First-principles data

Q: What does CHGNet 0.3.0 (machine-learned potential) give for monoclinic TaSbV2O10 (#6)?
A: The softest optical mode frequency at q = 0 (negative if unstable) is -110.9 cm⁻¹.

Q: What does PET-OMAD-S (machine-learned potential) give for SiGe (P3m1)?
A: The softest optical mode frequency at q = 0 (negative if unstable) is 60.72 cm⁻¹.